{"compound": "Zr5Ga6", "space_group": "Cmmm", "method": "PET-MAD-S 1.6 (machine-learned potential)", "mean atomic volume [Å^3/atom]": 19}
{"compound": "orthorhombic perovskite CaVO3", "method": "DFT-r2SCAN", "mean atomic volume [Å^3/atom]": 11}
{"compound": "rhombohedral CsIF6", "space_group": "R-3, rhombohedral", "method": "HSE06+BSE", "50th-percentile optical transition energy [eV]": 9.294}
{"compound": "hexagonal Sc3TiC2", "space_group": "P6_3/mmc, hexagonal", "system": "at 6 gigapascals", "method": "PBEsol+DMFT", "maximum PM-phase persistent d-shell moment [μB]": 1.867, "max. instantaneous d moment [μB]": 2.351, "m*/m_band": 2.239}
{"compound": "rhombohedral YCr2AlO6", "space_group": "R3, rhombohedral", "method": "DFT-PBEsol", "magnetic moment [Bohr magnetons per atom]": 0.6}
{"compound": "monoclinic AuInGeSe2S2", "space_group": "C2, monoclinic", "system": "uniaxially strained by +0.8% along [100]", "method": "DFT-HSE06", "cell parameter a [angstrom]": 7.961, "lattice constant b [angstrom]": 10.85, "lattice parameter c [angstrom]": 5.614, "ρ [g cm⁻³]": 5.773, "average nearest-neighbor distance [angstrom]": 2.355, "minimum distance from Ge to its nearest neighbors [angstrom]": 2.239}
{"compound": "Ga3Al4P6As", "space_group": "R3m", "system": "+3.6% biaxial strain in the (0001) plane, other dimensions held", "method": "GW (G₀W₀@r²SCAN)", "calculated min. direct gap [eV]": 2.159}
{"compound": "tetragonal BaTaNO2", "space_group": "P4/mmm, tetragonal", "method": "SevenNet-l3i5 (machine-learned potential)", "elastic modulus C44 [GPa]": 110.0, "Voigt-Reuss-Hill Poisson ratio ν_VRH": 0.236, "polycrystalline longitudinal elastic wave velocity v_l [km s⁻¹]": 6.213, "aggregate shear-wave velocity V_S [km s⁻¹]": 3.650, "θ_D from elastic constants [K]": 497.6}
{"compound": "rhombohedral Mg2MoInO6", "space_group": "R3, rhombohedral", "system": "+1% equibiaxial strain in (0001)", "method": "DFT (LDA)", "magnetic moment [Bohr magnetons per atom]": 0.1}
{"compound": "YCrFeCoC", "space_group": "Pmmm", "method": "HISS", "magnetic moment [Bohr magnetons per atom]": 1.2}
{"compound": "C4H20B4Cl2N2O6", "space_group": "P-1", "system": "+2.4% uniaxial strain along [010]", "method": "evGW0@r²SCAN", "calculated band-gap energy [eV]": 7.5}
{"compound": "cubic TiRhAgSn", "space_group": "F-43m, cubic", "method": "DFT-HSE06", "lowest zone-center optical phonon frequency (negative if imaginary) [1/cm]": 106.5}
{"compound": "Cu4P3S4", "space_group": "P-1", "method": "PET-OMAD-S (machine-learned potential)", "lowest zone-center optical phonon frequency (negative if imaginary) [1/cm]": 52.66}
{"compound": "α-TiCl3", "space_group": "R-3, rhombohedral", "method": "DFT-HSE06", "magnetic moment [Bohr magnetons per atom]": 0.2}
{"compound": "Ba6NiAu", "space_group": "P-31c", "system": "+1.5% shear strain between [1-100] and [0001]", "method": "HISS", "calculated band-gap energy [eV]": 0.0}
{"compound": "orthorhombic ordered Ge0.5Sn0.25Si0.25O2", "space_group": "Pmmm, orthorhombic", "method": "DFT-PBEsol", "electron effective mass [m_e]": 0.24}
{"compound": "C3Si7", "space_group": "Cm", "system": "+1.6% biaxial strain in the (001) plane", "method": "DFT-PBEsol", "mean atomic volume [Å^3/atom]": 14}
{"compound": "Sc5SiSeS3", "space_group": "Cm", "system": "-3.6% biaxial strain in the (010) plane", "method": "DFT-HSE06", "density of states within about 0.2 eV of the Fermi energy [states/eV per atom]": 0.317, "E_strained − E_unstrained [meV/atom]": 41.21, "average in-plane stress (tensile positive) [GPa]": -10.93}
{"compound": "TaSe5", "space_group": "Cmcm", "method": "r²SCAN-L", "density of states within about 0.4 eV of the Fermi energy [states/eV per atom]": 0.357}
{"compound": "Pd5PbSb", "space_group": "P4/mmm", "method": "BEEF-vdW", "mean atomic volume [Å^3/atom]": 19}
{"compound": "monoclinic Cd3S2Se", "space_group": "C2/c, monoclinic", "method": "DFT-PBEsol", "ρ [g cm⁻³]": 6.447, "average nearest-neighbor distance [angstrom]": 2.697, "cell parameter a [angstrom]": 6.725, "lattice constant b [angstrom]": 11.63, "lattice parameter c [angstrom]": 6.709, "angle β between the conventional lattice vectors a and c [°]": 109.4}
{"compound": "monoclinic RbKSe5", "space_group": "Cm, monoclinic", "method": "DFT-PBEsol", "mean atomic volume [Å^3/atom]": 29}
{"compound": "orthorhombic BAl6P2As5", "space_group": "Imm2, orthorhombic", "system": "+0.5% equibiaxial strain in (001)", "method": "DFT-r2SCAN", "direction-averaged hole mass m_h (harmonic mean) [m_e]": 0.318, "E_strained − E_unstrained [meV/atom]": 0.450, "average in-plane stress (tensile positive) [GPa]": 0.684}
{"compound": "Au7Ni3", "space_group": "C2/m", "method": "MACE-MPA-0 (machine-learned potential)", "formation energy per atom [eV per atom]": 0.1}